According to optB88-vdW//rev-vdW-DF2, NiCp(NO) adsorbed on Ni/Si-terminated NiSi(111) precovered with 1.9 (Cp) per nm² (1.54 nm² cell) (remark: the same calculation in rev-vdW-DF2 missed its lab check on clean surfaces) has an adsorption energy E_ads (negative = bound) of -2.79 eV.
At the optB88-vdW//rev-vdW-DF2 level, PF₃-precovered Rh(111) (3.0 PF₃ per nm²) with adsorbed O₃ (simulation cell of 1.01 nm² in the surface plane) (remark: the same calculation in rev-vdW-DF2 missed its lab check on clean surfaces; an adsorbed state may be short-lived; only a state on top of the layer, and a chemisorbed one may have been missed; it may split as it lands) shows an adsorption energy E_ads (negative = bound) of -0.22 eV.
According to r2SCAN+rVV10//rev-vdW-DF2, Ru(CO)₅ adsorbed on the Al-terminated (100) face of RuAl after preadsorption of 6.2 CH₃ species per nm² (simulation cell of 1.61 nm² in the surface plane) (remark: the same calculation in rev-vdW-DF2 missed its lab check on clean surfaces) has an adsorption energy E_ads (negative = bound) of -1.07 eV and a shift in adsorption energy vs. the clean surface (positive if weaker) of 1.23 eV.
According to optB88-vdW//rev-vdW-DF2, atomic Cl adsorbed on Ni-terminated δ-Ni2Si(100) (axes b < a < c) precovered with 7.6 O per nm² (1.05 nm² cell) (remark: the same calculation in rev-vdW-DF2 missed its lab check on clean surfaces; the surface itself rearranges; the layer has a lower arrangement that the search missed; may include a further rebuilding of the surface) has an adsorption energy E_ads (negative = bound) of -3.44 eV.
At the r2SCAN+rVV10//rev-vdW-DF2 level, Rh(CH₂CHCH₂)(CO)₂ adsorbed on silicon-terminated RhSi(011) with the MnP structure (lattice axes b < a < c) and a precoverage of 12.6 Si per nm² (simulation cell of 1.58 nm² in the surface plane) (remark: the same calculation in rev-vdW-DF2 missed its lab check on clean surfaces; an adsorbed state may be short-lived; the search may have missed a lower arrangement of the layer) shows an adsorption energy E_ads (negative = bound) of -2.15 eV and a shift in adsorption energy vs. the clean surface (positive if weaker) of 1.00 eV.
At the RPBE//rev-vdW-DF2 level, NbF₅ adsorbed on the Si-terminated (101̄2) face of NbSi₂ after preadsorption of 6.5 CH₃ species per nm² (simulation cell of 1.53 nm² in the surface plane) (remark: the same calculation in rev-vdW-DF2 missed its lab check on clean surfaces; the surface itself rearranges; an adsorbed state may be short-lived; may include a further rebuilding of the surface) shows an adsorption energy E_ads (negative = bound) of 0.12 eV.
At the ωB97M-V//r2SCAN+rVV10 level, SiH2(NEt2)2 adsorbed on fluorinated β-Ga2O3(010), with 2.9 terminal F and 8.7 bridging F per nm² (non-dissociative adsorption, θ = 0.49 nm⁻²) (remark: not checked against measurements; the surface is metastable, as it has a lower form) shows an adsorption energy (negative if bound) of -2.39 eV.
According to rev-vdW-DF2//r2SCAN+rVV10, Sn(NMe2)4 adsorbed on amorphous HfO2 with 6.7 F per nm² (coverage 0.84 per nm², intact) (remark: not checked against measurements; one small patch, and a learned potential made the glass; the surface is metastable, as it has a lower form) has an adsorption energy (negative if bound) of -2.41 eV.
According to rev-vdW-DF2, TaCl5 adsorbed on bare Al(111) (coverage 0.91 per nm², intact) (remark: the same calculation in r2SCAN+rVV10 missed its lab check) has an adsorption energy (negative if bound) of -1.45 eV.
According to r2SCAN+rVV10, SiH3(NMe2) adsorbed on bare tetragonal SrTiO3(001), SrO-ended (non-dissociative adsorption, θ = 0.83 nm⁻²) (remark: not checked against measurements; the real surface's reconstruction is left out) has an adsorption energy (negative if bound) of -2.12 eV.
According to rev-vdW-DF2//r2SCAN+rVV10, WF₆ adsorbate on β-phase Si₃N₄(0001) with 6.0 Cl and 6.0 NH per nm² (non-dissociative adsorption, θ = 0.67 nm⁻²) (remark: not checked against measurements; at best metastable, as a reacted form is lower in r2SCAN+rVV10) has an adsorption energy (negative if bound) of -0.18 eV.
At the vdW-DF2 level, CF3C(OH)=CHC(O)CF3 adsorbed on the bare Ta(110) surface (non-dissociative adsorption, θ = 0.81 nm⁻²) (remark: the same calculation in r2SCAN+rVV10 missed its lab check) shows an adsorption energy (negative if bound) of -2.86 eV.
At the rev-vdW-DF2 level, BCl3 adsorbed on bare TiC(100) (coverage 0.82 per nm², intact) (remark: the same calculation in r2SCAN+rVV10 missed its lab check) shows an adsorption energy (negative if bound) of -1.78 eV.
According to optB88-vdW//rev-vdW-DF2, chd adsorbed on Mo(110) precovered with 2.9 (CH3)3CN per nm² (1.75 nm² cell, chd: 1,3-cyclohexadiene) (remark: the same calculation in rev-vdW-DF2 missed its lab check on clean surfaces) has an adsorption energy E_ads (negative = bound) of -1.21 eV.
According to RPBE//rev-vdW-DF2, Ru(CO)₄ adsorbed on the Ru(0001) surface precovered with 5.9 × 10^14 O atoms/cm² (simulation cell of 1.02 nm² in the surface plane) (remark: the same calculation in rev-vdW-DF2 missed its lab check on clean surfaces) has an adsorption energy E_ads (negative = bound) of -1.25 eV.
At the RPBE//rev-vdW-DF2 level, HfI₄(ads) on HfN(100) with Hf/N termination (remark: the same calculation in rev-vdW-DF2 missed its lab check) shows an adsorption energy E_ads (negative = bound) of -2.73 eV and a formation energy (reference species: Hf(s), HI(g), H₂(g)) of -7.69 eV.